Crystal & System & Method & d_max(Ni-N) within the adsorbate [Å] \\
\hline
Ni(CH3CH(CH3)NC(CH3)NC(CH3)CH3)(iPr-amd) adsorbed on Al-terminated NiAl(100) & iPr-amd: N,N'-diisopropylacetamidinate & rev-vdW-DF2 & 2.09 \\